SevenNet-l3i5 (machine-learned potential) gives a P_N center in cubic gallium mononitride (substituted fraction x = 1/16) a substitution energy of 2.48 eV.
DFT (r2SCAN) gives an Au_Pt center in geversite (platinum diantimonide) (substituted fraction x = 1/8) a substitution energy of 1.52 eV.
DFT-PBEsol gives a Fe_Ni center in Ni (nickel) (substituted fraction x = 1/27) a substitution energy of -0.41 eV.
PET-OMat-S (machine-learned potential) gives a Zr_La center in Mg3La intermetallic [Fm-3m] (substituted fraction x = 1/8) a substitution energy of 1.04 eV.